r2SCAN+rVV10 predicts that the reaction Ca-O + NH3 → Ca-NH2 + H-O of one molecule with one Ca-O bond in amorphous CaMgSi2O6 (at one 2.41 Å bond picked as typical, with the attacked Ca bonded to 7 O, and the leaving O to 1 Si and 3 Ca at angles of 98°, 101° and 161° to the bond, before the molecule comes) (remark: a learned potential made the glass) has a Bader charge of the attacked Ca of 1.62 e and a Bader charge of the leaving O of -1.60 e.